At the r2SCAN+U level, Mg2CrO2(BO3) (space group Pbam) shows a total magnetic moment per atom of 0.00 μB/atom.

According to r2SCAN+rVV10, C₆H₄FeN₃O₄S (space group P-1) has a total magnetic moment per atom of 0.00 μB/atom.